Calculations on Ge4 Hf1 Nb1 [F222, No. 22] (+3% biaxial strain in the (001) plane) with GGA-PBE yield a distance from Ge to its farthest first-shell neighbor of 3.459 Å and an out-of-plane strain normal to (001) of -1.306 %.